{"formula": "2H-MoS2", "case": "K_Mo, atoms exchanged with reservoirs of the pure elements", "xc": "rev-vdW-DF2 with HSE06 band edges", "remark": "not converged with the cell's size; a lower state may be missing; not checked against measurements", "defect formation energy with EF halfway between the VBM and CBM [eV]": 6.59, "energetically most favorable charge state, Fermi level halfway between VBM and CBM [e]": -2}
{"formula": "rutile TiO2", "sg": "P42/mnm", "case": "Zn on Ti's site, with the pure elements as reservoirs", "xc": "HSE", "remark": "a hybrid suits this metal reservoir poorly; not checked against measurements", "defect formation energy with EF halfway between the VBM and CBM [eV]": 6.58, "energetically most favorable charge state, Fermi level halfway between VBM and CBM [e]": -2, "defect formation energy of the -2 charge state for EF at the valence band edge [eV]": 9.98}
{"formula": "ZnInGaO4", "sg": "R3m, #160", "case": "Si_Ga, atoms exchanged with reservoirs of the pure elements", "xc": "r²SCAN with HSE06 band edges", "remark": "not checked against measurements", "defect formation energy with EF halfway between the VBM and CBM [eV]": -2.78, "energetically most favorable charge state, Fermi level halfway between VBM and CBM [e]": 1}
{"formula": "rock-salt MgO", "case": "Pt_i, atoms exchanged with reservoirs of the pure elements", "xc": "HSE", "remark": "a lower state may be missing; a hybrid suits this metal reservoir poorly; not checked against measurements", "defect formation energy with EF halfway between the VBM and CBM [eV]": 10.18, "energetically most favorable charge state, Fermi level halfway between VBM and CBM [e]": 0.00, "defect formation energy of the +2 charge state for EF at the valence band edge [eV]": 4.92, "defect formation energy of the +1 charge state for EF at the valence band edge [eV]": 7.46, "defect formation energy of the 0 charge state for EF at the valence band edge [eV]": 10.18}
{"formula": "low quartz (SiO2)", "case": "Li_Si, atoms exchanged with reservoirs of the pure elements", "xc": "r²SCAN with HSE06 band edges + a polaron self-interaction correction", "remark": "not checked against measurements", "defect formation energy with EF halfway between the VBM and CBM [eV]": 8.96, "energetically most favorable charge state, Fermi level halfway between VBM and CBM [e]": -2}
{"formula": "wurtzite InN", "case": "Ti_In, atoms exchanged with reservoirs of the pure elements", "xc": "HSE", "remark": "an unsure finite-size correction; a hybrid suits this metal reservoir poorly; not checked against measurements", "defect formation energy with EF halfway between the VBM and CBM [eV]": -4.70, "energetically most favorable charge state, Fermi level halfway between VBM and CBM [e]": 1, "defect formation energy of the +1 charge state for EF at the valence band edge [eV]": -5.04}
{"formula": "HfZrO4", "sg": "P-1, #2", "case": "Si_Hf, atomically ordered alloy, each species in equilibrium with its pure elemental phase", "xc": "HSE", "remark": "a hybrid suits this metal reservoir poorly; not checked against measurements", "defect formation energy with EF halfway between the VBM and CBM [eV]": 4.69, "energetically most favorable charge state, Fermi level halfway between VBM and CBM [e]": 0.00, "defect formation energy of the +4 charge state for EF at the valence band edge [eV]": 1.08, "defect formation energy of the +2 charge state for EF at the valence band edge [eV]": 2.26, "defect formation energy of the 0 charge state for EF at the valence band edge [eV]": 4.69, "defect formation energy of the -1 charge state for EF at the valence band edge [eV]": 9.46}
{"formula": "ZrO2", "sg": "Pca21", "case": "Y on Zr's site, with the pure elements as reservoirs", "xc": "HSE", "remark": "a hybrid suits this metal reservoir poorly; not checked against measurements", "defect formation energy with EF halfway between the VBM and CBM [eV]": 0.54, "energetically most favorable charge state, Fermi level halfway between VBM and CBM [e]": -1, "defect formation energy of the +1 charge state for EF at the valence band edge [eV]": 1.60, "defect formation energy of the -1 charge state for EF at the valence band edge [eV]": 3.30}
{"formula": "cristobalite-like GeSe2", "sg": "I-42d", "case": "Cl on Se's site, with the pure elements as reservoirs", "xc": "HSE", "remark": "not checked against measurements", "defect formation energy with EF halfway between the VBM and CBM [eV]": 0.25, "energetically most favorable charge state, Fermi level halfway between VBM and CBM [e]": 1, "defect formation energy of the +1 charge state for EF at the valence band edge [eV]": -0.99, "defect formation energy of the -1 charge state for EF at the valence band edge [eV]": 1.78}
{"formula": "c-In2O3", "case": "vanadium atom occupying an In lattice site, 24d Wyckoff site, 6-fold oxygen coordination, average distance 2.19 Å, chemical potentials equal to those of the pure elements", "xc": "HSE", "remark": "a hybrid suits this metal reservoir poorly; not checked against measurements", "defect formation energy with EF halfway between the VBM and CBM [eV]": -3.80, "energetically most favorable charge state, Fermi level halfway between VBM and CBM [e]": 2, "defect formation energy of the +2 charge state for EF at the valence band edge [eV]": -6.40, "defect formation energy of the +1 charge state for EF at the valence band edge [eV]": -4.86, "defect formation energy of the 0 charge state for EF at the valence band edge [eV]": -2.60}
{"formula": "monoclinic HfO2", "sg": "P2_1/c, #14", "case": "B_i, atoms exchanged with reservoirs of the pure elements", "xc": "rev-vdW-DF2 with HSE06 band edges", "remark": "a lower state may be missing; not checked against measurements", "defect formation energy with EF halfway between the VBM and CBM [eV]": 0.80, "energetically most favorable charge state, Fermi level halfway between VBM and CBM [e]": 3}
{"formula": "Si-I", "case": "Zr_Si, atoms exchanged with reservoirs of the pure elements", "xc": "HSE", "remark": "a hybrid suits this metal reservoir poorly; not checked against measurements", "defect formation energy with EF halfway between the VBM and CBM [eV]": 2.10, "energetically most favorable charge state, Fermi level halfway between VBM and CBM [e]": 0.00, "defect formation energy of the 0 charge state for EF at the valence band edge [eV]": 2.10}